DFT results

Formula & System & Method & Remark & net Mo gain per ALD cycle at a substrate temperature of 100 °C [atoms/nm²] & net Mo gain per ALD cycle at a substrate temperature of 200 °C [atoms/nm²] & net Mo gain per ALD cycle at a substrate temperature of 300 °C [atoms/nm²] \\
\hline
thermal ALD of Mo on Mo(110) from Mo(PhMe)2, then O3, then H2 & doses: 10 Pa for 2 s then 100 Pa for 10 s then 100 Pa for 10 s, with 5 s purges & a mean-field microkinetic model on optB88-vdW//rev-vdW-DF2 (worse than guessing on published processes) & this model missed its lab check; depends on steps whose barriers are unknown; the model has no sink for the precursor's carbon, so any that stays limits growth; saturation is unsure, as dense layers rebuild the surface; no growth of Mo, with solid MoO2 favoured; that may be false, as this functional puts deposition too far uphill; the lack of growth may be false, as a ligand can't leave in the model & 0.00 & 0.00 & 0.00 \\